adsorbed HCOO on Ir(211) by optB88-vdW//rev-vdW-DF2 (remark: the same calculation in rev-vdW-DF2 missed its lab check) => E_f [H₂O(g)/CH₄(g)/H₂(g) reference] 0.32 eV
perovskite BaTiO3 with 4 Hf for Ti in 8 formula units, one quasi-random cell, stress-free, space group Cc, pseudocubic axes a ≤ b ≤ c, single domain at 0 K and fixed strain by GGA-PBEsol (remark: the same calculation in r2SCAN+rVV10 missed its lab check; the cell is polar, so this may be a frozen ferroelectric's response) => relative permittivity ε_r in the c direction from the D–E chord between ±1 MV/cm 60.5, P(1 MV/cm) − P(0) along c in the stiffer sense 4.88 μC/cm2, electrostatic energy density stored under a c-axis field of 1 MV/cm in the stiffer sense 2.32 J/cm³, polarization change ΔP from 0 to 1 MV/cm along the softer of the ±c directions 5.66 μC/cm2, stored energy density at 1 MV/cm along c (softer field polarity) 2.81 J/cm³
ZrO₂ (space group P4₂/nmc), Zr-site Mo (MoZr) by G₀W₀@r²SCAN + r²SCAN relaxation energies (remark: less sure for a partly filled d or f shell; the host's gap may be too narrow; not converged with the cell's size; not checked against measurements) => E(2+/+) - E_VBM 2.81 eV
O-deficient site (V_O) with added H close to the a-HfO₂/a-In₃GaZn₂O₈ interface, 1.2 Å into the amorphous In3GaZn2O8 from interface 1 by HISS (remark: one site in one model; the defect moves or rebonds away from this site; a lower structure may be missing; the passivant doesn't stay bonded at the defect; not checked against measurements) => defect passivation energy, H₂ molecule reference, mid-gap Fermi level of amorphous In₃GaZn₂O₈ (negative = energy released) 0.26 eV